Calculated properties

r²SCAN run on BaCr5Fe3 [P-3m1] (remark: the magnetic order is undecided) finished: largest atomic moment = 3.16 μB, magnetisation = 0.32 T, size of the spin polarisation at Fermi level = 42 %